First-principles data

Task: estimate the DFT (r2SCAN) result for Pd on Ti's site in rhombohedral BaTiO3 [R3m].
Answer: distance between Pd and its nearest neighbor O in the -4 charge state 2.16 Å and palladium displacement from the lattice site in the -4 charge state 0.07 Å

Q: What does r2SCAN ΔSCF on r2SCAN+rVV10 geometries give for an F atom (in ClF2; bonded to Cl; F-Cl 1.73 Å) of reacted ClF3 (split into ClF2 (on O) and F (on Ti)) on clean (101)-oriented anatase-type TiO2 surface (adsorbed at an areal density of 0.86/nm²) (remark: its lab check passed, but had no case like this; other products may be lower)?
A: The F 1s binding energy (referenced to the vacuum level of the adsorbate-free surface, calibrated to one measured line) is 689.83 eV.

Q: What does DFT (r2SCAN) give for an additional Br atom in a-Ti42Si8N50 (one simulation cell, preferred (lowest-energy) site, with Ti at 2.50, 2.60, 2.71, 2.84, 3.12 Å, ZPE neglected) (remark: not checked against measurements; a site's energy may be too low, if the glass itself settled; a most stable site has a host atom moved to another place, and a lower one may have been missed; a learned potential made the glass)?
A: The absorption energy per atom at the most stable site relative to Br2 gas is -1.35 eV.

Task: estimate the r2SCAN molecular dynamics result for one impact of a neutral 50 eV Ar atom on bare Cu(111) (incident at 30° from the normal, on a line that passes 0.53 Å from Cu at the top and 1.92 Å from Cu at the top, slab at 0 K) (remark: one trajectory, not a mean).
Answer: kinetic energy of the remaining atoms at the end of the simulation (538 fs) 5.04 eV, end-of-run PE gain (after 538 fs) 7.12 eV and heat carried away to the surrounding material via damping during the entire 538 fs simulation 29.95 eV